Compound  Symmetry  System  measured  Method  Remark  Result
AgO4I  I41/a  -  -  DFT (LDA)  -  ΔHf -0.2 eV/atom
TiNb2CN2  Imm2  hafnium-for-niobium substitution (site 1 of 2), 10% Hf-doped  -  DFT-PBEsol  -  average DOS within approximately ±0.4 eV of the Fermi level 0.361 states/eV per atom
Al4SiO8 (0 0 1) surface  C2/m  slab thickness = 22.1 Å  bulk Al4SiO8 (mullite, Pbam): band gap 7.7 eV (single crystal, electron energy loss)  DFT-PBEsol  -  computed energy band gap 2.6 eV
CrO3  Ama2  nitrogen-for-oxygen substitution (site 1 of 3), 16.7% N-doped  -  PBE+D3(BJ)  -  a-axis length 5.812 Å; b 8.470 Å; c-axis lattice parameter 4.658 Å; mean nearest-neighbor distance dNN of the dopant site 1.620 Å; ΔV_atom/V_atom -1.636 %
ordered Mg0.5Zn0.5O  P3m1  aluminum-for-magnesium substitution, -1.5% (0001) epitaxial strain, dopant fraction 1/9  -  DFT-PBEsol  -  a-axis length 3.218 Å; c-axis lattice parameter 5.222 Å; doped-site bond distance d_avg, averaged over the 4 nearest neighbours 1.799 Å; ΔV_atom/V_atom 0.159 %
ordered NiGe0.5Si0.5  Pmc21  -  -  DFT-r2SCAN  -  V/N 13 A^3/atom
FeCo3PtNi3  P-4m2  copper-for-cobalt substitution (next to 4 Co, 4 Ni and 4 Pt), 1 in every 12 substituted  -  DFT (LDA)  -  average DOS within approximately ±0.4 eV of the Fermi level 1.157 states/eV per atom; near-EF spin polarization -48.07 %; net μ_spin per cell 37.26 μ_B; maximum local spin moment 2.595 μ_B
ScZnInO4  Imma  -  -  DFT-PBE  -  a-axis length 6.302 Å; b 6.332 Å; c-axis lattice parameter 8.952 Å
Li4SSe  R-3m  -  -  DFT-PBE  -  elastic stiffness constant C13 17.89 GPa; elastic stiffness constant C33 78.61 GPa; elastic stiffness constant C44 28.79 GPa; ν_VRH 0.196; longitudinal wave speed cL in a polycrystal 5.806 km/s; vt (polycrystal) 3.572 km/s
PtCu2 (0 1 0) surface  P21/m  slab thickness = 6.8 Å  -  DFT-r2SCAN  -  surface energy 1.9 J/m2
ordered Mg0.5Zn0.5Cl2  P2/m  -  -  PBE+D3  -  computed Eg (direct) 4.465 eV
Te2GeO6  P21/c  chlorine-for-oxygen substitution (site 2 of 3), 1 in every 24 substituted  -  DFT-r2SCAN  doubtful: it includes the strain energy of another functional's geometry  ΔE_sub 2.4 eV
Fe3P  I-4  neutral Fe vacancy (next to 10 Fe and 4 P), 32-atom cell  -  DFT-PBEsol  -  average DOS within approximately ±0.4 eV of the Fermi level 0.997 states/eV per atom; near-EF spin polarization -21.92 %; net μ_spin per cell 39.67 μ_B; maximum local spin moment 2.178 μ_B
Cd5HgS6  Pm  indium-for-cadmium substitution (site 1 of 5), 1 in every 10 substituted  -  PET-MAD-S 1.6+D3(BJ) (machine-learned potential)  -  ΔE_sub 0.3 eV
MoFe2B4 (0 0 1) surface  Immm  slab thickness = 12.5 Å  -  DFT-PBEsol  -  work function Φ 4.7 eV
Ta3MoO6  R3  -  -  DFT-r2SCAN  -  V/N 11 A^3/atom